DFT results

bare Ru(0001) slab, reaction Hf(NMe2)4 → Hf(NMe2)3* + NMe2* (Hf(NMe2)4 = tetrakis(dimethylamido)hafnium) at a full inhibitor layer of pivalic acid (bound by tBuCOOH → C5H9O2* + ½ H2; 3.8 per nm²), less one molecule per cell,, 1.57 nm² cell by r2SCAN+rVV10 (remark: not checked against measurements; from a constrained structure, not a true saddle; the inhibitors move aside, over an unknown barrier) → transition-state energy (relative to the separated reactants) 2.25 eV, activation barrier (from the adsorbed state) 3.43 eV, shift of the transition-state energy by the inhibitor (inhibited less uninhibited surface, each at its best site) 5.44 eV